{"formula": "L1₂-ordered AgPd₃", "case": "-0.75% biaxial strain in the (001) plane", "xc": "PBEsol+DMFT", "largest lasting moment of a d shell in the paramagnet [μB]": 0.095, "largest instantaneous moment of a d shell [μB]": 0.684, "mass enhancement of the quasiparticles": 1.191}
{"formula": "Sn₂CuNiCo", "sg": "P3m1", "xc": "PBEsol+DMFT", "largest lasting moment of a d shell in the paramagnet [μB]": 0.235, "largest instantaneous moment of a d shell [μB]": 1.393, "mass enhancement of the quasiparticles": 1.357}
{"formula": "Ni₂LaP₂", "sg": "I4/mmm", "xc": "PBEsol+DMFT", "largest lasting moment of a d shell in the paramagnet [μB]": 0.030, "largest instantaneous moment of a d shell [μB]": 0.983, "mass enhancement of the quasiparticles": 1.180}
{"formula": "Cr6PdPtN2", "sg": "Fm-3m", "case": "+4.5% shear strain between [001] and [110]", "xc": "PBEsol+DMFT", "largest lasting moment of a d shell in the paramagnet [μB]": 1.061, "largest instantaneous moment of a d shell [μB]": 2.318, "mass enhancement of the quasiparticles": 2.145}
{"formula": "orthorhombic CuGeO₃", "case": "+0.5% biaxial strain in the (001) plane", "xc": "PBEsol+DMFT", "remark": "not the ground state", "largest lasting moment of a d shell in the paramagnet [μB]": 0.863, "largest instantaneous moment of a d shell [μB]": 0.941}
{"formula": "NbHfCS", "sg": "P6̄m2", "xc": "PBEsol+DMFT", "largest lasting moment of a d shell in the paramagnet [μB]": 0.089, "largest instantaneous moment of a d shell [μB]": 1.682, "mass enhancement of the quasiparticles": 1.062}
{"formula": "rock salt TiN", "xc": "PBEsol+DMFT", "largest lasting moment of a d shell in the paramagnet [μB]": 0.097, "largest instantaneous moment of a d shell [μB]": 1.426, "mass enhancement of the quasiparticles": 1.184}
{"formula": "Sc2RuNi", "sg": "Fm-3m", "xc": "PBEsol+DMFT", "largest lasting moment of a d shell in the paramagnet [μB]": 0.088, "largest instantaneous moment of a d shell [μB]": 1.415, "mass enhancement of the quasiparticles": 1.211}
{"formula": "Nb₂Se₅", "sg": "C2/m", "xc": "PBEsol+DMFT", "largest lasting moment of a d shell in the paramagnet [μB]": 0.013, "largest instantaneous moment of a d shell [μB]": 1.675, "mass enhancement of the quasiparticles": 1.030}
{"formula": "MoFe2Al", "sg": "Fm-3m", "xc": "PBEsol+DMFT", "remark": "not the ground state", "largest lasting moment of a d shell in the paramagnet [μB]": 0.759, "largest instantaneous moment of a d shell [μB]": 1.876, "mass enhancement of the quasiparticles": 2.149}
{"formula": "Au₅Cr", "sg": "P4/mmm", "xc": "PBEsol+DMFT", "remark": "not the ground state", "largest lasting moment of a d shell in the paramagnet [μB]": 4.377, "largest instantaneous moment of a d shell [μB]": 4.455}
{"formula": "Cr3Si", "sg": "Fm-3m", "case": "on the lattice of Co3Si", "xc": "PBEsol+DMFT", "largest lasting moment of a d shell in the paramagnet [μB]": 0.377, "largest instantaneous moment of a d shell [μB]": 1.966, "mass enhancement of the quasiparticles": 1.391}